Simulation summary

the reaction H2* → 2 H* on Ru(0001) precovered with 3.9 C2H5 per nm² (1.02 nm² cell) was studied in rev-vdW-DF2, where its H-H distance in the transition state (breaking bond) equals 1.09 Å, its magnitude of the transition state's imaginary frequency (rigid slab) equals 582 cm-1, its net Bader charge on the adsorbate in the transition state equals -0.14 e and its zero-point correction to the forward barrier equals -0.06 eV. the reaction H2* + O* → OH* + H* on Si-terminated tetragonal MoSi2(112) was studied in rev-vdW-DF2 (remark: the surface itself rearranges), where its H-H distance in the transition state (breaking bond) equals 0.95 Å, its H-O distance in the transition state (forming bond) equals 1.34 Å, its magnitude of the transition state's imaginary frequency (rigid slab) equals 1057 cm-1, its net Bader charge on the adsorbate in the transition state equals -1.55 e and its zero-point correction to the forward barrier equals 0.03 eV.